Simulation summary

When O6SbScTa [P4_2nm] is calculated with r2SCAN meta-GGA, the volume-normalised absorption cross-section of a small spherical particle in water over 400–700 nm is 9.0 μm²/μm³ and the volume-normalised absorption cross-section of a small spherical particle in water over 700–1350 nm is 6.7 μm²/μm³. We ran r2SCAN meta-GGA on CCo2GaRu [P4/mmm] and found that its real part of the relative permittivity at 633 nm is 1.7 and its imaginary dielectric function ε2(633 nm) is 24.